Simulation summary

r2SCAN+rVV10 gives Y$_{5}$Ge$_{3}$N [P6$_{3}$/mcm] a calculated band gap of 0.00 eV. DFT (r2SCAN) predicts that Al$_{8}$Ta$_{12}$C$_{3}$P [R32] (treated as non-magnetic) has a volume of 15.2 Å³/atom. r2SCAN+rVV10 gives BeCu$_{2}$GeSe$_{4}$ [I$\bar{4}$] a density of 5.45 g/cm³, an energy above competing phases of 7 meV/atom and a cohesive energy of 3.83 eV/atom. DFT (r2SCAN) predicts that 4H-SnS$_{2}$ has a volume of 24.5 Å³/atom.